First-principles data

r2SCAN ΔSCF predicts that an In atom (with a share of the trapped electrons; neighbours O at 2.12, 2.17 and 2.63 Å; nearest metal Zn at 2.73 Å; 2.98 Å from the defect) at interstitial H (charge -1; as a hydroxyl; nearest metals In at 2.5 Å, Zn at 2.5 Å, In at 2.8 Å, Ga at 2.9 Å and In at 3.0 Å) in low-density a-InGaZnO₄ (ρ = 4.75 g/cm³) (remark: not checked against measurements; a learned potential made the glass; metals trap two of the electrons, and in HSE06 such forms are almost never as stable as charge +1; without the cell's charged background, about 0.2 eV higher per unit of positive charge) has a core-level In 3d binding-energy shift (relative to its element's mean in the defect-free film) of -0.22 eV.